First-principles data

Calculations on Mn2Cr3AlSe8 (R-3m, #166) with PBEsol yield a largest atomic spin magnetic moment of 4.115 μ_B.
With r2SCAN, we obtain for a neutral Al monovacancy (VAl) in Zr3AlO (Cmcm, #63) (calculated in a cell of 30 atoms) an electronic DOS in a window of about ±0.4 eV centered on the Fermi energy of 0.605 states/eV per atom.
Calculations on a neutral As monovacancy (VAs) (site 2 of 5) in In2Ga4PAs5 (Cm, #8) (calculated in a cell of 36 atoms) with PBEsol (remark: doubtful) yield a total spin moment m_s of the cell of 0.189 μ_B and a largest atomic spin magnetic moment of 0.017 μ_B.
With r2SCAN, we obtain for LiTaIrAl(1 1 0) surface (F-43m, #216) (10.8 Å thick layer) an electron work function of 3.7 eV.
With PBEsol, we obtain for a (110) film of La2AuGe (about 10 Å thick (on the ordered crystal's own axes), with Ce for the outermost La) an electronic DOS in a window of about ±0.2 eV centered on the Fermi energy of 2.914 states/eV per atom, an electron spin polarization in an energy window around E_F of 72.47 % and a largest atomic spin magnetic moment of 0.992 μ_B.
With HSE06, we obtain for a Mn-for-Nb substitution (MnNb) (5-fold site) in gamma-Nb4N3 (1-in-20 replacement) (remark: doubtful: it includes the strain energy of another functional's geometry) a substitution energy E_sub of 1.4 eV.
With PET-OMat-S (machine-learned potential), we obtain for ZrVN2 (P4/mmm) a ΔH_mix relative to ZrN (Fm-3m) and VN (Fm-3m) of 107.0 meV/atom.
With HSE06, we obtain for AgPt3Au4Al8 (P1, #1) (remark: doubtful: the cell and its end members may not have kept one structure) a ΔH_mix relative to AgAuAl2 (P-1) and PtAuAl2 (P-1) of -7.123 meV/atom.